Computed values

Formula, Theory, Remark, Result
Bi/a-HfO₂ gate stack, r2SCAN meta-GGA, a learned potential made the glass; this method failed a lab check: effective work function on HfO₂, effective workfunction Φ_eff 4.42 eV
Ag₃Sn/a-ZrO₂ gate stack, r2SCAN meta-GGA, a learned potential made the glass; this method failed a lab check: effective work function on HfO₂, effective workfunction Φ_eff 4.18 eV
Ru₃W/a-HfO₂ gate stack, r2SCAN meta-GGA, a learned potential made the glass; this method failed a lab check: effective work function on HfO₂, effective workfunction Φ_eff 4.33 eV
Lu/a-Al₂O₃ gate stack, r2SCAN meta-GGA, a learned potential made the glass; this method failed a lab check: effective work function on HfO₂, effective workfunction Φ_eff 3.36 eV
V₃Pd/a-ZrO₂ gate stack, r2SCAN meta-GGA, a learned potential made the glass; this method failed a lab check: effective work function on HfO₂, effective workfunction Φ_eff 4.05 eV
Lu₃Ti/a-Al₂O₃ gate stack, r2SCAN meta-GGA, a learned potential made the glass; this method failed a lab check: effective work function on HfO₂, effective workfunction Φ_eff 3.37 eV
OsW on amorphous SiO2, r2SCAN meta-GGA, a learned potential made the glass, effective workfunction Φ_eff 4.33 eV; electrode work function (WF) after interface cleavage 4.52 eV; unrelaxed work of separation 1.38 J/m^2
Mo₃Nb/a-HfO₂ gate stack, r2SCAN meta-GGA, a learned potential made the glass; this method failed a lab check: effective work function on HfO₂, effective workfunction Φ_eff 3.85 eV